Task: estimate the r2SCAN+rVV10 result for rock-salt GaN doped with 33.3 at.% Er (cation basis) (fully relaxed Ga32Er16N48 supercell, one special quasi-random structure).
Answer: effective coordination number around Ga 4.4, average bond distance of Ga to its bonded neighbors 2.059 Å, effective coordination number around Er 5.6, average bond distance of Er to its bonded neighbors 2.336 Å, effective coordination number around N 4.4 and average bond distance of N to its bonded neighbors 2.126 Å

Q: What does LAK on r2SCAN geometries give for a Ga atom (bonded to 4 O at 1.82 to 1.93 Å) (the lower in coupling of 2 such) in amorphous Ga-Zn oxide (Ga:Zn = 2:1) (defect-free, quenched sample 2) (remark: such values missed their lab check; a learned potential made the glass)?
A: The ⁷¹Ga quadrupole coupling C_Q (eQV_zz/h) is 23.4 MHz.

Q: What does PBEsol on r2SCAN+rVV10 geometries give for an antipolar Pbca Hf0.5Zr0.5O2 (100) slab in vacuum (6 cation layers) (planes indexed in a 10.0 × 5.2 × 5.1 Å lattice, alternating hafnium and zirconium planes, 2 F replacing oxygen at each of 2 site(s) per 27 Å² per face) (remark: not checked against measurements)?
A: The surface energy γ (mean of both faces, relative to the crystal and free HF and H2O at 0 K) is -0.92 J m-2, the total energy referenced to the monoclinic (P21/c) bulk crystal and isolated HF and H2O at T = 0 K is -212.2 meV per cation, the bulk energy of the parent phase with respect to monoclinic P21/c bulk is 40.9 meV per cation, the reaction energy relative to the bare film per O replaced by 2 F, consuming HF and releasing H2O (negative if favorable) is -2.274 eV and the magnitude of the vacuum-level offset between the two faces is 0.00 eV.

Task: estimate the HSE06 result for a-HfO2/a-In2O3 interface with a nearby oxygen vacancy (2.4 Å into a-In2O3 from interface 1, 4 In neighbors, E_F = E_VBM(a-In2O3), O2 molecule reference) (remark: one site in one model; not converged with the cell's size; a lower structure may be missing; not checked against measurements).
Answer: formation energy of the +2 charge state -2.24 eV